Computed values

## FeNiSeTe (P-6m2, no. 187), SL with (m, n) = (4, 4)
RPBE results
remark: doubtful: it includes the strain energy of another functional's geometry
formation energy: -0.01 eV/atom

## intermetallic WNbMo2 (Fm-3m, no. 225)
PBEsol results
density of states within about 0.4 eV of the Fermi level: 0.497 states/eV per atom

## hafnium chromium nitride (HfCrN2) (P-3m1, no. 164)
r2SCAN results
magnetic moment: 0.62 μB/atom

## intermetallic IrPt (R-3m, no. 166), SL with (m, n) = (2, 2)
PBEsol results
volume: 14.6 Å³/atom